First-principles data

| Crystal | Space group | Case | Functional | Remark | Result |
|---|---|---|---|---|---|
| MoSi2 | I4/mmm | randomly placed Si atoms on Mo sites, 3.2 per 100 lattice sites, or 10% of the Mo sites, atoms at rest, averaged over directions | PBEsol + Kubo-Greenwood | not checked against measurements; the true value may be far higher, owing to localization; the host has few or slow carriers, so it may be off severalfold | electrical resistivity in the T → 0 limit 308 μΩ·cm; specific residual resistivity of the defects ρ_0/c 97 μΩ cm per % of sites |
| aqueous cleavage of the Si-Si bond of Si(OSiH3)(SiH3)(OH)-SiH3 (a cluster model of silicon with oxygen) by water | - | 3 further explicit waters, in pure water, associative path | r2SCAN-D4/SMD//B3LYP-D4 | this method missed its lab check; in ωB97M-V/SMD it lies below a neighboring minimum, so is no barrier from that side | G_rel of the 1st TS (Si–O formation with 2-fold H transfer, 25 °C, separated reactants as reference) 68.0 kJ mol⁻¹; Gibbs free energy change at 25 °C from the isolated reactants to the third transition state (transfer of hydrogen) 52.7 kJ mol⁻¹ |
| the reaction CH3N* → CH3* + N* on Si-terminated HfSi(210) (axes b < c < a) | - | - | harmonic transition-state theory on RPBE//rev-vdW-DF2 | - | log10(k_f/s⁻¹) at 200 °C -4.1; log10(k_f/s⁻¹) at 300 °C -1.0; log10(k_f/s⁻¹) at 400 °C 1.2; base-10 logarithm of the per-site reverse rate constant in s⁻¹ at 300 °C and unit coverages 2.2 |
| HfO2(-111) (monoclinic, hydroxylated, 2.3 terminal OH nm⁻² + 2.3 bridging OH nm⁻²) | - | C atom (bonded to 3 H and O) of intact adsorbed MeOH, coverage 0.76 per nm² | r2SCAN ΔSCF on r2SCAN+rVV10 geometries | not checked against measurements | binding-energy shift of the C 1s XPS peak relative to C attached to 3 H and one O in gaseous methyl alcohol -0.93 eV; initial-state part of the C 1s shift (relative to C bonded to 3 H and O in gaseous MeOH) 0.54 eV; final-state (screening) part of the C 1s shift (relative to C bonded to 3 H and O in gaseous MeOH) -1.47 eV |
| Ge (Fd-3m) with In on 3.12% of the Ge sites (1.4×10²¹ cm⁻³) | - | periodic array of neutral dopants, at the undoped r2SCAN lattice, no spin-orbit coupling, conduction band edge taken at L | LAK on r2SCAN geometries | not checked against measurements | E_V − E_F 0.453 eV; depth of the Fermi level below the CBM 1.084 eV |
| Al2O3 on As-terminated In0.5Ga0.5As(001) | - | mean line of the regular In atoms inside the In0.5Ga0.5As in a stack | HSE06 ΔSCF | one small model of the interface; the alloy is an ordered stand-in | In 3d BE shift with respect to InCl3 vapour (energy zero: In0.5Ga0.5As valence band maximum for the solid, vacuum level for the vapour) -9.48 eV |
| Pd15P2 | R-3 | r2SCAN structure | r2SCAN with spin–orbit coupling | - | G/A (ballistic) across (0001) 0.327 ×10¹⁵ S/m²; G/A (ballistic) across (10-10) 0.336 ×10¹⁵ S/m²; G/A (ballistic) across (11-20) 0.335 ×10¹⁵ S/m²; G/A (ballistic) across (10-11) 0.333 ×10¹⁵ S/m² |
| free pair of neutral manganese and silver atoms | - | lowest electronic state found, relative to the separate atoms | scalar-relativistic MP2 | not checked against measurements | E_int at R = 1.3 Å 35.88 eV; E_int at R = 1.4 Å 23.98 eV; E_int at R = 1.5 Å 15.77 eV; E_int at R = 1.6 Å 9.951 eV; E_int at R = 1.8 Å 3.516 eV; E_int at R = 2 Å 0.627 eV |
| AlAs | F-43m | S on As's site at the intrinsic stacking fault on (111), charge +1 | DFT (r2SCAN) | not checked against measurements | dopant segregation energy at the site closest to the fault plane, taken from the side of the polar fault with the lower dopant energy, negative values meaning segregation is favored 0.026 eV; minimum segregation energy over sites near the planar fault, for the side of the polar fault on which the defect has the lower energy, negative if bound to the fault 0.004 eV |
| zinc blende InP | F-43m | sodium in an interstitial position (Na_i) | HSE06 + a hydrogenic model with r2SCAN's band mass | a lower state may be missing; this method missed its lab check | trap level E_t − E_v (0/+) 1.42 eV; trap depth E_c − E_t (0/+) 0.00 eV |
| hfac* → CF2C(O)CHC(CF3)O* + F* on the Cu(111) surface | - | hfac: hexafluoroacetylacetonate | r2SCAN+rVV10//rev-vdW-DF2 | not checked against measurements | reaction energy E_rxn, non-interacting separate adsorbates -0.16 eV |
| TiN(111) with a complete O monolayer at the would-be N positions and 1/3 ML of H bound to O | - | C atom (in C5H9N2, which has no bond to the surface; bonded to H, C and N; one of 2 alike) of reacted 1,3-dimethylimidazol-2-ylidene (turned into C5H9N2 (with H from the slab, with no bond to the surface)), coverage 1.08 per nm² | r2SCAN ΔSCF on r2SCAN+rVV10 geometries | not checked against measurements; an idealized termination; other products may be lower; the hole is probably overscreened in this small cell; a charge-transfer final state, so the main line may lie higher | core-level C 1s binding-energy shift (relative to C bonded to H, C and N in gaseous IMe, after adding the adsorbate-free surface's work function) -0.78 eV; final-state (screening) part of the C 1s shift (relative to C bonded to H, C and N in gaseous IMe, after adding the adsorbate-free surface's work function) -2.79 eV |